Calculated properties

At the r²SCAN level, ordered Rb0.5Li0.5O (P63/mmc) shows a computed Eg^dir of 2.076 eV.
At the LDA level, Ag1 Pb2 S4 Y1 (P2/m) (remark: without LO-TO splitting) shows a top zone-centre optical mode of 289 cm^-1.
According to PBEsol, eta-AuSn4 (Ccce) (-1.6% biaxial strain in the (010) plane) has a N(E) within ~0.2 eV of EF of 0.426 states/eV per atom and a ⟨σ∥⟩ (tension positive) of -1.351 GPa.
According to PBEsol, As1 Be1 Li1 (P4/nmm) (-3% biaxial strain in the (100) plane) (remark: without LO-TO splitting) has a top zone-centre optical mode of 586 cm^-1.
At the HSEsol level, Hf2 Ir1 Ru3 Y2 (I4mm) shows a volume of 17.7 Å^3/atom.
At the r²SCAN+rVV10 level, Hf1 O4 Sn1 (Pmn21) shows a computed energy band gap of 2.98 eV.
According to HSE06, Cu10 In1 Sn1 (C2/m) has an enthalpy of formation of -0.02 eV/atom.
According to LDA, Co1 Lu1 O1 P1 (P4/nmm) (+0.75% biaxial strain in the (001) plane) has a total magnetic moment per atom of 0.11 μB/atom.